Q: What does ωB97M-V//ωB97X-D3(BJ) give for gaseous GaF2(NHMe2) (name: (dimethylamine)difluorogallium) (remark: not checked against measurements)?
A: The adiabatic ionization energy is 6.80 eV.

Task: estimate the ωB97M-V//ωB97X-D3(BJ) result for gaseous CF3CFCF2CF2CF2CF3 (remark: not checked against measurements).
Answer: adiabatic ionization energy (the cation is rearranged) 9.31 eV

Task: estimate the CCSD(T)//ωB97X-D3(BJ) result for gaseous NCl3 (name: nitrogen trichloride) (remark: not checked against measurements).
Answer: adiabatic ionization energy 9.69 eV, vertical electron affinity 0.92 eV, adiabatic electron affinity (the anion is much stretched) 2.30 eV and anion vertical detachment energy (the anion is much stretched) 3.58 eV

Task: estimate the r2SCAN-D4//ωB97X-D3(BJ) result for gaseous EtCHO (name: propanal).
Answer: adiabatic ionization energy 9.58 eV

Q: What does ωB97M-V//ωB97X-D3(BJ) give for gaseous SnH(tBu) (name: (tert-butyl)hydridotin) (remark: not checked against measurements)?
A: The adiabatic ionization energy is 7.39 eV.

Task: estimate the CCSD(T)//ωB97X-D3(BJ) result for gaseous ZrCl3Br (name: bromotrichlorozirconium) (remark: not checked against measurements).
Answer: adiabatic ionization energy 10.89 eV, vertical electron affinity 1.06 eV, adiabatic electron affinity 1.63 eV and anion vertical detachment energy 2.18 eV

Q: What does r2SCAN-D4//ωB97X-D3(BJ) give for gaseous ZnCl2(PH3) (name: dichloro(phosphine)zinc) (remark: not checked against measurements; DFT may falsely share the charge between the ion's pieces)?
A: The adiabatic ionization energy (the cation is in loosely held pieces) is 9.41 eV.

Task: estimate the B2GP-PLYP-D3(BJ)//ωB97X-D3(BJ) result for gaseous Ni(dmamp)2 (name: bis(1-dimethylamino-2-methyl-2-propoxo)nickel) (remark: not checked against measurements).
Answer: adiabatic ionization energy 6.20 eV, adiabatic electron affinity 0.54 eV and anion vertical detachment energy 1.12 eV

Q: What does ωB97M-V//ωB97X-D3(BJ) give for gaseous MoCl(CO)4 (name: tetracarbonylchloromolybdenum) (remark: not checked against measurements; a ground state's spin is unsure)?
A: The adiabatic ionization energy is 7.94 eV.

Task: estimate the ωB97M-V//ωB97X-D3(BJ) result for gaseous CCl3I (name: trichloroiodomethane) (remark: not checked against measurements).
Answer: adiabatic ionization energy (the cation is in loosely held pieces) 9.29 eV, vertical electron affinity 0.57 eV and adiabatic electron affinity 1.73 eV

Q: What does ωB97M-V//ωB97X-D3(BJ) give for gaseous Ta(GeH3)Cl3 (name: trichloro(germyl)tantalum) (remark: not checked against measurements)?
A: The adiabatic ionization energy is 7.17 eV.

Task: estimate the ωB97M-V//ωB97X-D3(BJ) result for gaseous HfF4 (name: hafnium tetrafluoride) (remark: not checked against measurements).
Answer: adiabatic ionization energy 14.04 eV, adiabatic electron affinity 0.38 eV and anion vertical detachment energy 2.06 eV

Q: What does ωB97M-V//ωB97X-D3(BJ) give for gaseous GeCl(NHMe2) (name: chloro(dimethylamine)germanium) (remark: not checked against measurements)?
A: The adiabatic ionization energy is 6.00 eV.

Q: What does ωB97M-V//ωB97X-D3(BJ) give for gaseous BBrI2 (name: bromodiiodoborane) (remark: not checked against measurements)?
A: The adiabatic ionization energy (the cation is rearranged) is 9.32 eV, the vertical electron affinity is 0.73 eV, the adiabatic electron affinity is 1.11 eV and the anion vertical detachment energy is 1.91 eV.

Task: estimate the r2SCAN-D4//ωB97X-D3(BJ) result for gaseous CoCl(NH2) (name: amidochlorocobalt) (remark: not checked against measurements; an electronic state is unsure; a ground state's spin is unsure).
Answer: adiabatic ionization energy 8.91 eV

Q: What does CCSD(T)//ωB97X-D3(BJ) give for gaseous NiO(OH) (name: hydroxooxonickel) (remark: not checked against measurements; a ground state's spin is unsure)?
A: The adiabatic ionization energy is 10.80 eV.